Compound & Space group & Case & Theory & Remark & Result & experimental value \\
\hline
Co$_{7}$Al$_{9}$ & Pm$\bar{3}$m, no. 221 & $\mathrm{In_{Al}}$ (next to 7 Al and 7 Co), 1/18 substitution & DFT (PBEsol) & - & a-axis length 5.765 Å; avg. dopant–NN distance (14 neighbors) 2.718 Å; atomic volume change ΔΩ/Ω$_{0}$ 2.039 % & - \\
rock-salt TiN & Fm-3m & (110) surface, 9.0 Å film & DFT (PBEsol) & - & work function Φ 3.19 eV & TiN (Fm-3m): work function = 3.74 eV (approximate value) \\
Sr$_{2}$ScVO$_{6}$ & I4/m, no. 87 & - & DFT (PBEsol) & doubtful & conduction-band effective mass 0.86 m_0 & - \\
SiGe & Pmm2 & - & DFT (PBE) & - & a-axis length 3.975 Å; b 7.940 Å; c-axis lattice parameter 5.599 Å & - \\
Fe$_{2}$CoAu & Pmmm, no. 47 & - & PET-OMat-S (machine-learned potential) & without LO-TO splitting & maximum zone-center phonon frequency (no LO-TO splitting) 251 cm⁻¹ & - \\
Al2O3 & R3m & (11-20) surface, 7.6 Å film & DFT (PBE) & - & EA 3.54 eV & Al2O3 (phase not stated): electron affinity = 1 eV \\
wurtzite tin carbide(11$\bar{2}$0) slab & - & H-capped slab of thickness 7.1 Å & DFT (PBE) & - & ionization energy 4.77 eV & - \\
NiCoAl & F-43m & (110) surface, 3.9 Å film & DFT (PBE) & - & near-Fermi-level density of states (DOS, window half-width ≈ 0.2 eV) 1.284 states/eV per atom; spin polarization P close to the Fermi level -60.37 %; highest spin magnetic moment among all atomic sites 1.337 μ_B & - \\